Task: estimate the r2SCAN meta-GGA result for rhombohedral Co₃Ni₂Si₁₀ in R3̄m, rhombohedral (uniaxial strain ε = -1% along [11̄00]).
Answer: lattice constant c 46.43 Å, density 5.058 g/cm³, mean distance to the nearest neighbour 2.275 Å, shortest distance from Co to its first shell of neighbours 2.241 Å, longest distance from Co to its first shell of neighbours 2.328 Å and mean transverse strain 0.312 %